HSE06 hybrid DFT run on Sn3S2Se4, sheet (remark: doubtful) finished: ionization potential = 6.75 eV